According to hybrid DFT (HSE06), an O vacancy with added 2 H near the interface of amorphous Al2O3 on amorphous InGa3Zn2O8 (1.1 Å into the amorphous InGa3Zn2O8 from interface 1) (remark: one site in one model; the glass itself may hold the carrier; the passivant doesn't stay bonded at the defect; includes a wider rearrangement of the stack; this method missed its lab check) has a transition level above valence band of amorphous InGa3Zn2O8 (+4/+2) of 2.39 eV.